When β-tridymite silica is calculated with AM05, the calculated electronic band gap is 6.26 eV. In experiments on SiO2 (amorphous, fused silica), the band gap is 9.0 eV (298 K).